Simulation summary

According to r2SCAN+rVV10 on rescaled r2SCAN geometries, B diffusing interstitially in orthorhombic dinickel silicide (Pnma) (remark: not checked against measurements; reaching this path from the most stable site may cost more) has a migration barrier for diffusion along [010] (without zero-point energy) of 0.54 eV and a migration barrier for diffusion along [010] (with zero-point energy from r2SCAN) of 0.51 eV.
According to PBEsol on rescaled r2SCAN geometries, Br migration by the interstitial mechanism in IrSi (Pnma) (at rest Br takes a site of Si and pushes that atom out) (remark: not checked against measurements; the lowest interstitial has a host atom off its site, which may take a high barrier to reach; the small cell strains the interstitial, raising its energy; the small cell strains the saddle, raising its energy) has a migration barrier for diffusion along [010] (without zero-point energy) of 1.32 eV and a migration barrier for diffusion along [010] (with zero-point energy from r2SCAN) of 1.32 eV.
At the RPBE on rescaled r2SCAN geometries level, O migration by the interstitial mechanism in MoN (Pnma) (at rest O takes a site of N and pushes that atom out) (remark: not checked against measurements; the lowest interstitial has a host atom off its site, which may take a high barrier to reach; in the undisturbed crystal it would dissolve less, bind to vacancies much more strongly and perhaps move faster; the small cell strains the saddle, raising its energy; one hop wasn't confirmed by a DFT saddle, so a barrier may be higher; a lower path may have been missed; reaching this path from the most stable site may cost more) shows a migration barrier for diffusion along [010] (without zero-point energy) of 2.31 eV and a migration barrier for diffusion along [010] (with zero-point energy from r2SCAN) of 2.32 eV.